DFT results

compound	system	functional	remark	LTC at 300 K with the defect modelled solely by changes in interatomic force constants [W m⁻¹ K⁻¹]
4H-CSi	As_Si center, 4H polytype, quasi-cubic (k) Si site, charge +1, no free-carrier scattering, 1e20 defects/cm³, averaged over directions	PBEsol (partly with r2SCAN force constants) + T-matrix and Boltzmann transport	the same calculation in r2SCAN missed its lab check on dopants that give free carriers; the defect's scattering is probably a little low	413